DFT results

The band of the Si-O stretch of OH bonded to Si (mixed with the motion of the slab's own bonds; bend of OH bonded to Si; 7 modes per cell) at the reacting site after the step Sn-O-H* + HfCl4 → Sn-O-HfCl3* + HCl (earlier: SnCl4 binds at O-H and loses Cl as HCl, then H2O replaces the grafted group's Cl with OH, releasing HCl (three times)) on α-cristobalite SiO2(101) with 4.9 single silanols per nm² (1.6 nm² cell) was studied in rev-vdW-DF2 (remark: not checked against measurements; the product may have lower forms), where its infrared intensity (per cell, field normal to the surface) equals 230 km/mol.